Relaxed structures from a DFT study of Mn at the coincidence interface of Ir(111) with N-terminated TiN(111)

They can include metastable forms and reference structures, such as a clean host or a free molecule. Learned potentials proposed many of the starting structures, and made any amorphous part.

A periodic cell (Ir93MnN52Ti39, net moment 3.2 μB), relaxed in r2SCAN with the first 42 atoms held:
185
Lattice="10.8748 0 0 -5.4374 9.4178 0 0.0246 1.0838 21.7513" pbc="T T T"
Ti 7.55 0.943 17.796
Ti -0.409 1.743 17.827
Ti 2.505 2.425 17.762
Ti 5.468 3.04 17.786
Ti 0.479 4.67 17.812
Ti 3.389 5.272 17.8
Ti 1.255 7.512 17.805
Ti 4.16 8.182 17.803
Ti -3.866 8.955 17.81
Ti -0.899 9.644 17.826
Ti 8.428 3.881 17.874
Ti 6.262 5.952 17.871
Ti -1.74 6.808 17.893
N 5.825 1.366 18.747
N 0.884 2.955 18.691
N 3.794 3.553 18.684
N -2.586 10.158 18.69
N 8.801 2.199 18.814
N 6.695 4.219 18.769
N -1.159 5.136 18.775
N 1.765 5.807 18.752
N 4.616 6.474 18.802
N -3.465 7.292 18.777
N -0.461 7.974 18.8
N 5.375 9.483 18.754
N 2.506 8.688 18.97
Ir 9.23 3.09 20.644
Ir 5.172 5.687 20.643
Ir -1.414 7.909 20.645
Ir 1.109 3.146 20.675
Ir 3.842 3.274 20.67
Ir 6.533 3.368 20.664
Ir -0.319 5.431 20.665
Ir 2.393 5.567 20.666
Ir 1.184 7.924 20.712
Ir 3.858 7.929 20.713
Ir 6.763 7.881 20.669
Ir 2.51 10.25 20.707
Ir 5.287 10.157 20.667
Ir -2.848 10.258 20.674
Ir -0.138 10.369 20.663
Ir 7.953 5.562 20.823
Ir -0.23 1.31 1.113
Ir 2.492 1.342 1.102
Ir 7.891 1.32 1.106
Ir 5.186 1.371 1.109
Ir -1.6 3.644 1.148
Ir 1.11 3.662 1.113
Ir 3.825 3.707 1.116
Ir 6.525 3.72 1.148
Ir -0.197 6.026 1.111
Ir 2.487 6.029 1.142
Ir 5.218 6.076 1.108
Ir -4.26 8.401 1.109
Ir -1.558 8.414 1.119
Ir 1.126 8.408 1.138
Ir 3.867 8.395 1.135
Ir -2.894 6.065 1.151
Ir 9.286 0.547 3.327
Ir 1.129 0.558 3.33
Ir 3.841 0.561 3.339
Ir 6.568 0.553 3.319
Ir -0.238 2.904 3.335
Ir 2.48 2.91 3.34
Ir 7.923 2.9 3.338
Ir 1.138 5.262 3.338
Ir 3.861 5.274 3.343
Ir 6.577 5.261 3.337
Ir -2.944 7.614 3.348
Ir -0.217 7.623 3.349
Ir 2.5 7.618 3.327
Ir 5.223 7.62 3.319
Ir 5.213 2.906 3.351
Ir -1.587 5.255 3.359
Ir 3.844 2.122 5.549
Ir 1.136 2.127 5.567
Ir 6.556 2.119 5.562
Ir 9.285 2.119 5.562
Ir -0.211 4.477 5.562
Ir 2.501 4.488 5.553
Ir 5.214 4.472 5.566
Ir 7.937 4.469 5.57
Ir -1.578 6.833 5.551
Ir 1.14 6.84 5.555
Ir 3.865 6.833 5.567
Ir 6.582 6.829 5.552
Ir -2.953 9.192 5.559
Ir -0.239 9.191 5.557
Ir 2.491 9.19 5.564
Ir 5.207 9.189 5.558
Ir -0.255 1.343 7.776
Ir 7.911 1.318 7.783
Ir 2.449 1.363 7.801
Ir 5.159 1.356 7.779
Ir 6.576 3.645 7.793
Ir -1.562 3.675 7.776
Ir 1.184 3.736 7.781
Ir 3.874 3.686 7.767
Ir -2.924 6.015 7.771
Ir 5.239 5.991 7.779
Ir -0.2 6.071 7.774
Ir 2.538 6.089 7.776
Ir -4.342 8.386 7.781
Ir -1.624 8.406 7.777
Ir 1.118 8.436 7.775
Ir 3.86 8.419 7.774
Ir 6.392 0.707 9.936
Ir 8.129 2.737 9.945
Ir -0.059 2.951 9.946
Ir 6.679 5.085 9.928
Ir -1.499 5.232 9.939
Ir 1.235 5.403 9.934
Ir -3.015 7.534 9.939
Ir -0.266 7.701 9.937
Ir 2.5 7.874 9.93
Ir 3.634 0.548 9.965
Ir 2.636 3.01 9.953
Ir 5.164 7.453 9.954
Ir -4.55 9.883 9.956
Mn 3.973 5.176 10.09
N 3.73 3.647 11.654
N 4.602 6.523 11.729
N 5.446 9.443 11.738
N 5.909 1.416 11.756
N 8.748 2.165 11.775
N 0.762 2.866 11.806
N 6.654 4.404 11.814
N 2.557 8.673 11.766
N 2.984 0.671 11.867
N -1.296 5.085 11.912
N 1.647 5.751 11.865
N -3.318 7.279 11.898
N -0.375 7.923 11.909
Ti 4.239 1.937 12.615
Ti 7.097 2.697 12.71
Ti 2.051 4.036 12.707
Ti 1.27 1.159 12.764
Ti -0.888 3.355 12.785
Ti 4.981 4.842 12.773
Ti 7.903 5.58 12.791
Ti -0.001 6.228 12.808
Ti 2.911 6.999 12.758
Ti 5.838 7.743 12.766
Ti -2.029 8.428 12.807
Ti 0.899 9.164 12.767
Ti 3.779 9.908 12.774
N 5.43 3.124 14.05
N 7.532 0.954 14.075
N -0.43 1.691 14.079
N 2.507 2.418 14.056
N 8.351 3.86 14.114
N 0.408 4.582 14.118
N 3.351 5.308 14.072
N 6.263 6.035 14.106
N 1.268 7.483 14.113
N 4.19 8.206 14.07
N -3.774 8.932 14.108
N -0.824 9.656 14.099
N -1.676 6.756 14.156
Ti 3.771 3.618 15.235
Ti 5.858 1.416 15.257
Ti 8.746 2.151 15.297
Ti 0.799 2.903 15.267
Ti 6.691 4.333 15.307
Ti -1.265 5.079 15.334
Ti 1.726 5.796 15.287
Ti 4.615 6.541 15.295
Ti -3.368 7.254 15.322
Ti -0.383 7.949 15.329
Ti 2.53 8.679 15.294
Ti 5.402 9.442 15.287
Ti -2.506 10.144 15.262
N 1.244 1.212 16.447
N 4.181 1.914 16.436
N 2.105 4.103 16.443
N 7.11 2.634 16.486
N -0.841 3.384 16.485
N 5.022 4.815 16.467
N 7.939 5.549 16.528
N 0.014 6.287 16.499
N 2.932 7.004 16.504
N 5.833 7.73 16.496
N -2.098 8.449 16.483
N 0.845 9.169 16.5
N 3.755 9.898 16.508

A periodic cell (Ir93MnN52Ti39, net moment 3.5 μB), relaxed in r2SCAN with the first 42 atoms held:
185
Lattice="10.8748 0 0 -5.4374 9.4178 0 0.0246 1.0838 21.7513" pbc="T T T"
Ti 7.55 0.943 17.796
Ti -0.409 1.743 17.827
Ti 2.505 2.425 17.762
Ti 5.468 3.04 17.786
Ti 0.479 4.67 17.812
Ti 3.389 5.272 17.8
Ti 1.255 7.512 17.805
Ti 4.16 8.182 17.803
Ti -3.866 8.955 17.81
Ti -0.899 9.644 17.826
Ti 8.428 3.881 17.874
Ti 6.262 5.952 17.871
Ti -1.74 6.808 17.893
N 5.825 1.366 18.747
N 0.884 2.955 18.691
N 3.794 3.553 18.684
N -2.586 10.158 18.69
N 8.801 2.199 18.814
N 6.695 4.219 18.769
N -1.159 5.136 18.775
N 1.765 5.807 18.752
N 4.616 6.474 18.802
N -3.465 7.292 18.777
N -0.461 7.974 18.8
N 5.375 9.483 18.754
N 2.506 8.688 18.97
Ir 9.23 3.09 20.644
Ir 5.172 5.687 20.643
Ir -1.414 7.909 20.645
Ir 1.109 3.146 20.675
Ir 3.842 3.274 20.67
Ir 6.533 3.368 20.664
Ir -0.319 5.431 20.665
Ir 2.393 5.567 20.666
Ir 1.184 7.924 20.712
Ir 3.858 7.929 20.713
Ir 6.763 7.881 20.669
Ir 2.51 10.25 20.707
Ir 5.287 10.157 20.667
Ir -2.848 10.258 20.674
Ir -0.138 10.369 20.663
Ir 7.953 5.562 20.823
Ir -0.235 1.309 1.113
Ir 2.488 1.341 1.104
Ir 7.887 1.319 1.107
Ir 5.182 1.37 1.111
Ir -1.605 3.643 1.147
Ir 1.105 3.662 1.111
Ir 3.821 3.705 1.115
Ir 6.52 3.718 1.149
Ir -0.203 6.027 1.111
Ir 2.482 6.028 1.139
Ir 5.214 6.075 1.107
Ir -4.264 8.401 1.111
Ir -1.562 8.415 1.117
Ir 1.121 8.407 1.138
Ir 3.862 8.394 1.133
Ir -2.899 6.066 1.152
Ir 9.278 0.546 3.327
Ir 1.119 0.558 3.332
Ir 3.831 0.561 3.349
Ir 6.559 0.552 3.321
Ir -0.248 2.903 3.333
Ir 2.471 2.908 3.341
Ir 7.916 2.899 3.339
Ir 1.128 5.259 3.331
Ir 3.853 5.272 3.341
Ir 6.57 5.259 3.333
Ir -0.224 7.622 3.35
Ir 2.492 7.615 3.326
Ir 5.214 7.618 3.319
Ir 5.204 2.903 3.351
Ir -1.595 5.257 3.354
Ir -2.955 7.615 3.351
Ir 2.485 4.487 5.544
Ir 1.118 2.127 5.567
Ir 3.83 2.126 5.565
Ir 6.546 2.117 5.565
Ir 9.272 2.114 5.563
Ir -0.228 4.478 5.554
Ir 5.203 4.47 5.557
Ir 7.93 4.472 5.564
Ir -1.592 6.836 5.551
Ir 1.128 6.836 5.556
Ir 3.85 6.825 5.564
Ir 6.566 6.822 5.555
Ir -2.969 9.196 5.566
Ir -0.25 9.186 5.557
Ir 2.477 9.183 5.562
Ir 5.192 9.182 5.558
Ir -0.271 1.334 7.777
Ir 5.146 1.347 7.779
Ir 7.907 1.31 7.776
Ir 2.422 1.375 7.811
Ir -1.572 3.667 7.774
Ir 1.172 3.747 7.782
Ir 3.857 3.71 7.76
Ir 6.564 3.651 7.783
Ir -2.942 6.016 7.771
Ir 5.208 5.984 7.779
Ir -0.224 6.074 7.77
Ir 2.519 6.085 7.78
Ir -4.354 8.38 7.776
Ir -1.647 8.414 7.782
Ir 1.104 8.431 7.781
Ir 3.851 8.398 7.777
Ir 6.411 0.641 9.937
Ir 8.122 2.715 9.943
Ir -0.057 2.929 9.944
Ir 2.634 3.135 9.937
Ir 6.689 5.104 9.933
Ir -1.512 5.226 9.937
Ir 1.201 5.403 9.928
Ir -3.04 7.541 9.94
Ir -0.295 7.698 9.934
Ir 2.499 7.82 9.933
Ir 3.595 0.579 9.962
Ir 5.109 7.362 9.951
Ir -4.628 9.813 9.957
Mn 5.217 2.963 10.158
N 3.779 3.584 11.647
N 4.626 6.572 11.744
N 5.895 1.448 11.758
N 8.757 2.167 11.776
N 0.793 2.873 11.79
N 6.662 4.394 11.827
N 1.665 5.756 11.839
N 2.554 8.679 11.754
N 5.445 9.462 11.764
N 2.994 0.686 11.874
N -1.291 5.084 11.91
N -3.312 7.284 11.901
N -0.373 7.929 11.905
Ti 1.286 1.172 12.75
Ti 2.106 4.044 12.673
Ti 4.969 4.899 12.675
Ti 2.925 7.005 12.735
Ti 4.235 1.903 12.762
Ti 7.126 2.697 12.761
Ti -0.862 3.36 12.779
Ti 7.914 5.585 12.798
Ti 0.016 6.229 12.793
Ti 5.854 7.771 12.775
Ti -2.023 8.435 12.801
Ti 0.896 9.178 12.763
Ti 3.773 9.917 12.779
N 7.535 0.958 14.078
N -0.422 1.698 14.08
N 2.516 2.423 14.062
N 5.444 3.128 14.07
N 8.364 3.864 14.115
N 0.422 4.587 14.106
N 3.367 5.305 14.052
N 6.267 6.044 14.104
N 1.276 7.484 14.102
N 4.192 8.215 14.073
N -3.765 8.94 14.116
N -0.816 9.65 14.107
N -1.676 6.757 14.153
Ti 3.791 3.627 15.236
Ti 5.874 1.405 15.28
Ti 8.756 2.159 15.304
Ti 0.822 2.91 15.256
Ti 6.68 4.327 15.3
Ti -1.268 5.076 15.329
Ti 1.72 5.799 15.28
Ti 4.619 6.545 15.286
Ti -3.364 7.254 15.325
Ti -0.386 7.956 15.322
Ti 2.534 8.68 15.29
Ti 5.403 9.451 15.29
Ti -2.51 10.139 15.278
N 4.185 1.918 16.44
N 2.111 4.11 16.439
N 1.245 1.216 16.45
N 7.117 2.638 16.492
N -0.835 3.387 16.482
N 5.025 4.822 16.468
N 7.945 5.554 16.526
N 0.022 6.286 16.492
N 2.934 7.004 16.498
N 5.835 7.732 16.493
N -2.097 8.447 16.487
N 0.849 9.165 16.505
N 3.759 9.899 16.509

A periodic cell (Ir93MnN52Ti39, net moment 3.4 μB), relaxed in r2SCAN with the first 42 atoms held:
185
Lattice="10.8748 0 0 -5.4374 9.4178 0 0.0246 1.0838 21.7513" pbc="T T T"
Ti 7.55 0.943 17.796
Ti -0.409 1.743 17.827
Ti 2.505 2.425 17.762
Ti 5.468 3.04 17.786
Ti 0.479 4.67 17.812
Ti 3.389 5.272 17.8
Ti 1.255 7.512 17.805
Ti 4.16 8.182 17.803
Ti -3.866 8.955 17.81
Ti -0.899 9.644 17.826
Ti 8.428 3.881 17.874
Ti 6.262 5.952 17.871
Ti -1.74 6.808 17.893
N 5.825 1.366 18.747
N 0.884 2.955 18.691
N 3.794 3.553 18.684
N -2.586 10.158 18.69
N 8.801 2.199 18.814
N 6.695 4.219 18.769
N -1.159 5.136 18.775
N 1.765 5.807 18.752
N 4.616 6.474 18.802
N -3.465 7.292 18.777
N -0.461 7.974 18.8
N 5.375 9.483 18.754
N 2.506 8.688 18.97
Ir 9.23 3.09 20.644
Ir 5.172 5.687 20.643
Ir -1.414 7.909 20.645
Ir 1.109 3.146 20.675
Ir 3.842 3.274 20.67
Ir 6.533 3.368 20.664
Ir -0.319 5.431 20.665
Ir 2.393 5.567 20.666
Ir 1.184 7.924 20.712
Ir 3.858 7.929 20.713
Ir 6.763 7.881 20.669
Ir 2.51 10.25 20.707
Ir 5.287 10.157 20.667
Ir -2.848 10.258 20.674
Ir -0.138 10.369 20.663
Ir 7.953 5.562 20.823
Ir -0.231 1.308 1.113
Ir 2.491 1.341 1.102
Ir 7.891 1.319 1.107
Ir 5.185 1.37 1.11
Ir -1.6 3.644 1.148
Ir 1.109 3.661 1.112
Ir 3.825 3.706 1.114
Ir 6.524 3.719 1.147
Ir -0.199 6.027 1.112
Ir 2.485 6.029 1.139
Ir 5.218 6.076 1.106
Ir -4.261 8.4 1.11
Ir -1.558 8.414 1.117
Ir 1.125 8.408 1.139
Ir 3.866 8.394 1.134
Ir -2.894 6.066 1.153
Ir 9.285 0.546 3.327
Ir 1.126 0.557 3.331
Ir 3.838 0.562 3.346
Ir 6.566 0.553 3.321
Ir -0.239 2.902 3.335
Ir 2.48 2.908 3.335
Ir 5.211 2.906 3.345
Ir 7.924 2.9 3.339
Ir 1.137 5.26 3.334
Ir 3.859 5.271 3.336
Ir 6.578 5.259 3.333
Ir 2.498 7.617 3.327
Ir 5.219 7.618 3.32
Ir -1.587 5.255 3.359
Ir -2.948 7.614 3.351
Ir -0.218 7.623 3.353
Ir 2.5 4.487 5.546
Ir 1.139 2.126 5.563
Ir 3.841 2.13 5.56
Ir 6.552 2.125 5.559
Ir 9.287 2.116 5.565
Ir -0.212 4.476 5.556
Ir 5.213 4.47 5.556
Ir 7.937 4.471 5.569
Ir -1.581 6.835 5.551
Ir 1.138 6.837 5.557
Ir 3.857 6.822 5.561
Ir 6.573 6.821 5.554
Ir -2.956 9.193 5.56
Ir -0.242 9.195 5.559
Ir 2.485 9.19 5.565
Ir 5.201 9.18 5.559
Ir -0.243 1.334 7.765
Ir 7.906 1.326 7.775
Ir 2.449 1.372 7.818
Ir 5.161 1.362 7.785
Ir -1.553 3.678 7.763
Ir 1.192 3.742 7.783
Ir 3.878 3.703 7.762
Ir 6.575 3.656 7.803
Ir -2.931 6.022 7.767
Ir 5.221 5.977 7.787
Ir -0.21 6.068 7.771
Ir 2.528 6.083 7.787
Ir -4.337 8.37 7.763
Ir -1.628 8.413 7.778
Ir 1.101 8.433 7.766
Ir 3.853 8.395 7.77
Ir 6.395 0.694 9.938
Ir 8.107 2.797 9.939
Ir -0.013 2.928 9.95
Ir 2.722 3.115 9.939
Ir 6.678 5.11 9.938
Ir -1.508 5.226 9.937
Ir 1.208 5.376 9.934
Ir -3.026 7.539 9.938
Ir -0.282 7.697 9.933
Ir 2.449 7.794 9.924
Ir -4.517 9.82 9.948
Ir 3.65 0.57 9.972
Ir 5.115 7.369 9.955
Mn 9.258 0.527 10.137
N 3.72 3.608 11.656
N 4.619 6.571 11.744
N 5.923 1.405 11.762
N 8.752 2.13 11.778
N 0.76 2.858 11.815
N 6.662 4.398 11.798
N 1.649 5.756 11.844
N 2.578 8.689 11.765
N 5.412 9.469 11.757
N 2.975 0.673 11.862
N -1.302 5.079 11.912
N -3.318 7.277 11.897
N -0.373 7.923 11.905
Ti 4.24 1.924 12.614
Ti 4.941 4.846 12.623
Ti 7.094 2.691 12.723
Ti 2.065 4.043 12.682
Ti 2.927 6.992 12.735
Ti 1.27 1.166 12.772
Ti -0.885 3.354 12.784
Ti 7.9 5.582 12.811
Ti -0.001 6.225 12.8
Ti 5.846 7.758 12.772
Ti -2.026 8.427 12.805
Ti 0.9 9.159 12.775
Ti 3.768 9.904 12.9
N 5.429 3.127 14.04
N 3.362 5.302 14.049
N 7.525 0.953 14.095
N -0.426 1.7 14.103
N 2.507 2.417 14.058
N 8.349 3.855 14.112
N 0.41 4.583 14.113
N 6.267 6.041 14.105
N 1.274 7.478 14.11
N 4.191 8.201 14.091
N -3.772 8.936 14.114
N -0.823 9.653 14.099
N -1.677 6.757 14.151
Ti 3.783 3.618 15.215
Ti 5.867 1.4 15.261
Ti 8.744 2.163 15.313
Ti 0.8 2.903 15.265
Ti 6.682 4.338 15.295
Ti -1.269 5.079 15.331
Ti 1.716 5.796 15.283
Ti 4.621 6.541 15.278
Ti -3.361 7.262 15.325
Ti -0.389 7.944 15.326
Ti 2.526 8.669 15.31
Ti 5.41 9.442 15.308
Ti -2.501 10.144 15.263
N 4.182 1.919 16.432
N 2.111 4.106 16.436
N 1.248 1.215 16.452
N 7.106 2.639 16.488
N -0.84 3.387 16.488
N 5.021 4.814 16.46
N 7.937 5.55 16.525
N 0.019 6.284 16.497
N 2.933 6.996 16.502
N 5.835 7.726 16.497
N -2.095 8.449 16.485
N 0.842 9.167 16.505
N 3.755 9.897 16.515

A periodic cell (Ir92MnN52Ti39, net moment 3.2 μB), relaxed in r2SCAN with the first 42 atoms held:
184
Lattice="10.8748 0 0 -5.4374 9.4178 0 0.0246 1.0838 21.7513" pbc="T T T"
Ti 7.55 0.943 17.796
Ti -0.409 1.743 17.827
Ti 2.505 2.425 17.762
Ti 5.468 3.04 17.786
Ti 0.479 4.67 17.812
Ti 3.389 5.272 17.8
Ti 1.255 7.512 17.805
Ti 4.16 8.182 17.803
Ti -3.866 8.955 17.81
Ti -0.899 9.644 17.826
Ti 8.428 3.881 17.874
Ti 6.262 5.952 17.871
Ti -1.74 6.808 17.893
N 5.825 1.366 18.747
N 0.884 2.955 18.691
N 3.794 3.553 18.684
N -2.586 10.158 18.69
N 8.801 2.199 18.814
N 6.695 4.219 18.769
N -1.159 5.136 18.775
N 1.765 5.807 18.752
N 4.616 6.474 18.802
N -3.465 7.292 18.777
N -0.461 7.974 18.8
N 5.375 9.483 18.754
N 2.506 8.688 18.97
Ir 9.23 3.09 20.644
Ir 5.172 5.687 20.643
Ir -1.414 7.909 20.645
Ir 1.109 3.146 20.675
Ir 3.842 3.274 20.67
Ir 6.533 3.368 20.664
Ir -0.319 5.431 20.665
Ir 2.393 5.567 20.666
Ir 1.184 7.924 20.712
Ir 3.858 7.929 20.713
Ir 6.763 7.881 20.669
Ir 2.51 10.25 20.707
Ir 5.287 10.157 20.667
Ir -2.848 10.258 20.674
Ir -0.138 10.369 20.663
Ir 7.953 5.562 20.823
Ir -0.232 1.311 1.113
Ir 2.49 1.343 1.104
Ir 7.889 1.32 1.108
Ir 5.184 1.37 1.111
Ir -1.601 3.647 1.149
Ir 1.108 3.664 1.113
Ir 3.823 3.708 1.113
Ir 6.523 3.721 1.149
Ir -0.201 6.03 1.113
Ir 2.483 6.032 1.141
Ir 5.218 6.077 1.107
Ir -4.261 8.403 1.112
Ir -1.559 8.414 1.119
Ir 1.122 8.412 1.147
Ir 3.863 8.395 1.135
Ir -2.895 6.067 1.155
Ir 9.283 0.549 3.326
Ir 1.123 0.563 3.334
Ir 3.832 0.565 3.348
Ir 6.561 0.559 3.326
Ir -0.242 2.906 3.337
Ir 2.476 2.913 3.342
Ir 5.206 2.909 3.346
Ir 7.921 2.902 3.336
Ir 1.133 5.264 3.336
Ir 3.86 5.274 3.34
Ir 6.577 5.262 3.338
Ir 2.498 7.616 3.332
Ir 5.22 7.622 3.317
Ir -1.592 5.256 3.364
Ir -2.95 7.618 3.354
Ir -0.225 7.623 3.362
Ir 6.553 2.108 5.543
Ir 1.129 2.132 5.572
Ir 3.838 2.136 5.564
Ir 9.281 2.12 5.566
Ir -0.218 4.482 5.562
Ir 2.5 4.495 5.551
Ir 5.219 4.476 5.564
Ir 7.933 4.471 5.58
Ir -1.589 6.835 5.564
Ir 1.132 6.842 5.566
Ir 3.85 6.837 5.554
Ir 6.57 6.825 5.559
Ir -2.965 9.195 5.57
Ir -0.253 9.195 5.566
Ir 2.477 9.19 5.56
Ir 5.198 9.188 5.559
Ir -0.254 1.343 7.778
Ir 7.895 1.328 7.774
Ir 2.442 1.385 7.814
Ir 5.149 1.367 7.78
Ir -1.566 3.679 7.792
Ir 3.893 3.716 7.764
Ir 6.575 3.659 7.794
Ir 1.198 3.758 7.787
Ir -2.951 6.006 7.793
Ir 5.201 5.999 7.776
Ir -0.218 6.076 7.784
Ir 2.527 6.098 7.781
Ir -4.353 8.371 7.788
Ir -1.647 8.416 7.791
Ir 1.099 8.444 7.78
Ir 3.849 8.417 7.769
Ir 6.38 0.717 9.93
Ir 8.202 2.679 9.943
Ir 0.018 2.936 9.947
Ir 2.77 3.151 9.94
Ir -1.509 5.219 9.937
Ir 1.251 5.412 9.928
Ir 5.081 7.396 9.934
Ir -3.042 7.526 9.928
Ir -0.295 7.705 9.937
Ir 2.483 7.888 9.936
Ir 3.605 0.591 9.973
Mn 6.675 5.03 9.986
Ir -4.62 9.812 9.961
N 3.738 3.614 11.673
N 4.653 6.527 11.715
N 5.913 1.399 11.763
N 8.754 2.156 11.788
N 0.773 2.866 11.81
N 6.661 4.401 11.835
N 1.655 5.753 11.846
N 2.559 8.67 11.766
N 5.438 9.45 11.755
N 2.974 0.666 11.863
N -1.294 5.08 11.91
N -3.316 7.248 11.889
N -0.381 7.92 11.906
Ti 4.235 1.917 12.621
Ti 7.089 2.683 12.698
Ti 2.074 4.041 12.685
Ti 4.956 4.836 12.688
Ti 2.943 6.981 12.71
Ti 1.271 1.163 12.762
Ti -0.882 3.353 12.777
Ti 7.905 5.561 12.812
Ti 0.005 6.223 12.798
Ti 5.858 7.746 12.752
Ti -2.035 8.417 12.805
Ti 0.9 9.148 12.774
Ti 3.779 9.901 12.792
N 5.429 3.117 14.048
N 7.532 0.951 14.078
N -0.427 1.691 14.084
N 2.508 2.414 14.061
N 8.352 3.854 14.115
N 0.412 4.582 14.115
N 3.363 5.303 14.054
N 6.27 6.038 14.113
N 1.276 7.474 14.105
N 4.195 8.198 14.067
N -3.768 8.929 14.11
N -0.825 9.647 14.1
N -1.673 6.754 14.158
Ti 3.779 3.612 15.229
Ti 5.862 1.402 15.259
Ti 8.746 2.152 15.297
Ti 0.803 2.903 15.265
Ti 6.687 4.329 15.302
Ti -1.262 5.079 15.337
Ti 1.726 5.796 15.277
Ti 4.62 6.54 15.284
Ti -3.366 7.256 15.325
Ti -0.387 7.945 15.328
Ti 2.531 8.673 15.294
Ti 5.405 9.44 15.291
Ti -2.504 10.139 15.263
N 1.245 1.212 16.448
N 4.183 1.915 16.434
N 2.109 4.104 16.438
N 7.11 2.633 16.485
N -0.839 3.383 16.484
N 5.022 4.813 16.462
N 7.939 5.547 16.527
N 0.019 6.284 16.497
N 2.935 7 16.499
N 5.835 7.727 16.495
N -2.094 8.448 16.485
N 0.847 9.165 16.5
N 3.756 9.895 16.507

A periodic cell (Ir92MnN52Ti39, net moment 3.5 μB), relaxed in r2SCAN with the first 42 atoms held:
184
Lattice="10.8748 0 0 -5.4374 9.4178 0 0.0246 1.0838 21.7513" pbc="T T T"
Ti 7.55 0.943 17.796
Ti -0.409 1.743 17.827
Ti 2.505 2.425 17.762
Ti 5.468 3.04 17.786
Ti 0.479 4.67 17.812
Ti 3.389 5.272 17.8
Ti 1.255 7.512 17.805
Ti 4.16 8.182 17.803
Ti -3.866 8.955 17.81
Ti -0.899 9.644 17.826
Ti 8.428 3.881 17.874
Ti 6.262 5.952 17.871
Ti -1.74 6.808 17.893
N 5.825 1.366 18.747
N 0.884 2.955 18.691
N 3.794 3.553 18.684
N -2.586 10.158 18.69
N 8.801 2.199 18.814
N 6.695 4.219 18.769
N -1.159 5.136 18.775
N 1.765 5.807 18.752
N 4.616 6.474 18.802
N -3.465 7.292 18.777
N -0.461 7.974 18.8
N 5.375 9.483 18.754
N 2.506 8.688 18.97
Ir 9.23 3.09 20.644
Ir 5.172 5.687 20.643
Ir -1.414 7.909 20.645
Ir 1.109 3.146 20.675
Ir 3.842 3.274 20.67
Ir 6.533 3.368 20.664
Ir -0.319 5.431 20.665
Ir 2.393 5.567 20.666
Ir 1.184 7.924 20.712
Ir 3.858 7.929 20.713
Ir 6.763 7.881 20.669
Ir 2.51 10.25 20.707
Ir 5.287 10.157 20.667
Ir -2.848 10.258 20.674
Ir -0.138 10.369 20.663
Ir 7.953 5.562 20.823
Ir -0.227 1.31 1.112
Ir 2.496 1.342 1.105
Ir 7.894 1.322 1.108
Ir 5.191 1.373 1.112
Ir -1.598 3.646 1.149
Ir 1.113 3.663 1.112
Ir 3.83 3.708 1.115
Ir -0.195 6.029 1.111
Ir 2.49 6.031 1.14
Ir 5.223 6.076 1.107
Ir -4.257 8.402 1.11
Ir -1.553 8.416 1.117
Ir 1.129 8.41 1.139
Ir 3.87 8.396 1.134
Ir 6.531 3.721 1.153
Ir -2.89 6.067 1.153
Ir 9.293 0.548 3.325
Ir 1.133 0.563 3.335
Ir 3.844 0.564 3.348
Ir 6.573 0.551 3.322
Ir -0.23 2.908 3.33
Ir 2.487 2.915 3.337
Ir 7.934 2.899 3.346
Ir 1.144 5.266 3.336
Ir 3.869 5.277 3.34
Ir 6.585 5.267 3.339
Ir -2.939 7.62 3.349
Ir 2.506 7.619 3.328
Ir 5.228 7.625 3.318
Ir 5.218 2.902 3.354
Ir -1.579 5.259 3.358
Ir -0.21 7.626 3.355
Ir 2.512 4.495 5.547
Ir 6.581 6.819 5.545
Ir 1.15 2.131 5.564
Ir 3.853 2.134 5.564
Ir 6.569 2.12 5.566
Ir 9.291 2.124 5.551
Ir -0.203 4.484 5.556
Ir 5.226 4.468 5.554
Ir 7.95 4.474 5.57
Ir -1.573 6.84 5.552
Ir 1.151 6.846 5.563
Ir 3.875 6.836 5.568
Ir -2.953 9.195 5.565
Ir -0.233 9.197 5.565
Ir 2.502 9.192 5.566
Ir 5.215 9.194 5.571
Ir 7.934 1.319 7.778
Ir -0.215 1.366 7.772
Ir 2.472 1.384 7.8
Ir 5.176 1.367 7.793
Ir -1.542 3.671 7.772
Ir 3.895 3.715 7.76
Ir 6.592 3.655 7.794
Ir 1.21 3.75 7.78
Ir -2.92 6.03 7.766
Ir 5.242 5.986 7.767
Ir -0.199 6.081 7.773
Ir 2.545 6.098 7.782
Ir -4.331 8.395 7.78
Ir -1.632 8.425 7.786
Ir 1.127 8.446 7.779
Ir 3.893 8.42 7.802
Ir 6.422 0.715 9.933
Ir 8.179 2.707 9.947
Ir 0.008 2.96 9.926
Ir 2.738 3.117 9.932
Ir 6.712 5.07 9.935
Ir -1.496 5.221 9.936
Ir 1.241 5.423 9.931
Ir -3.037 7.531 9.931
Ir -0.287 7.717 9.932
Ir 2.498 7.862 9.934
Ir 3.607 0.564 9.966
Ir 5.073 7.274 9.962
Mn -4.712 9.75 10.033
N 5.895 1.396 11.749
N 3.708 3.599 11.66
N 2.875 0.68 11.83
N 8.741 2.154 11.789
N 0.76 2.818 11.792
N 6.647 4.398 11.801
N 1.636 5.751 11.85
N 4.61 6.543 11.764
N 2.547 8.661 11.769
N 5.419 9.434 11.827
N -1.307 5.078 11.912
N -3.332 7.264 11.891
N -0.396 7.922 11.902
Ti 4.203 1.896 12.593
Ti 4.925 4.823 12.646
Ti 7.072 2.686 12.702
Ti 2.043 4.029 12.672
Ti 2.913 6.98 12.74
Ti -0.891 3.35 12.773
Ti 7.894 5.573 12.813
Ti -0.014 6.228 12.805
Ti 5.838 7.755 12.759
Ti -2.055 8.435 12.786
Ti 0.885 9.15 12.768
Ti 3.762 9.9 12.783
Ti 1.238 1.172 12.868
N 5.417 3.116 14.036
N 7.516 0.944 14.079
N -0.45 1.692 14.096
N 2.494 2.413 14.06
N 8.337 3.855 14.11
N 0.401 4.574 14.111
N 3.351 5.295 14.054
N 6.256 6.031 14.115
N -1.689 6.756 14.148
N 1.26 7.473 14.107
N 4.177 8.197 14.089
N -3.778 8.92 14.124
N -0.846 9.654 14.082
Ti 3.761 3.601 15.209
Ti 5.849 1.402 15.256
Ti 8.738 2.15 15.291
Ti 0.788 2.911 15.28
Ti 6.676 4.33 15.298
Ti -1.279 5.077 15.332
Ti 1.709 5.794 15.282
Ti 4.615 6.523 15.288
Ti -3.371 7.264 15.321
Ti -0.399 7.941 15.32
Ti 2.512 8.67 15.3
Ti 5.386 9.433 15.309
Ti -2.51 10.135 15.273
N 4.178 1.914 16.434
N 2.102 4.103 16.439
N 1.237 1.212 16.453
N 7.098 2.631 16.481
N -0.85 3.385 16.487
N 5.017 4.813 16.46
N 7.932 5.542 16.525
N 0.011 6.284 16.496
N 2.927 6.996 16.498
N 5.826 7.723 16.498
N -2.101 8.446 16.489
N 0.837 9.165 16.499
N 3.745 9.894 16.512
